Compound & Symmetry & Case & Functional & Result \\
\hline
BaPt2As2 & P4/nmm & (101) surface & r²SCAN & electron work function 4.4 eV \\
orthorhombic TiNbSi3Sb & Pmmn, orthorhombic & - & r²SCAN & average volume per atom 16 Å3/atom \\
rhombohedral SrPbSe2 & R-3m, rhombohedral & - & r²SCAN+rVV10 & magnetic moment 0.0 μ_B/atom \\
rhombohedral Ni4As3Te2(0001) surface & R3m, rhombohedral & - & learned potential, on a structure that it relaxed and DFT didn't & MLIP adsorption energy E_ads of O at the MLIP-relaxed geometry 2.46 eV; OOH adsorption energy from relaxation with a machine-learned potential 4.93 eV; ΔE_ads(O) − ΔE_ads(OOH) (MLIP energies, MLIP-relaxed geometry) -2.47 eV \\
trigonal HgZnSeS & P3m1, trigonal & - & r²SCAN+rVV10 & density 6.54 g/cm^3; formation energy ΔEcp relative to the most competing phases 89 meV atom⁻¹; atomization energy per atom 2.58 eV atom⁻¹ \\
PbAl2O4 & Ama2 & - & r²SCAN & magnetic moment 0.0 μ_B/atom \\
tetragonal BaAuGa3 & I4mm, tetragonal & - & r²SCAN & density 7.98 g/cm^3; atomization energy per atom 3.38 eV atom⁻¹; N(EF) 0.40 per eV per atom \\
trigonal Ba2TeF2 & P-3m1, trigonal & - & r²SCAN+rVV10 & calculated E_gap 2.4 eV \\
hexagonal SrCdOS & P63mc, hexagonal & - & r²SCAN & calculated lowest direct bandgap 2.40 eV \\
rhombohedral rubidium iodate & R3m, rhombohedral & - & r²SCAN & formation enthalpy -1.0 eV atom⁻¹ \\
BaHf(BO3)2 & R-3 & - & r²SCAN & density 5.53 g/cm^3; formation energy ΔEcp relative to the most competing phases -38 meV atom⁻¹; atomization energy per atom 6.99 eV atom⁻¹ \\
Th2Ru2Al & Immm & (001) surface & r²SCAN & surface energy σ 1.3 J m-2 \\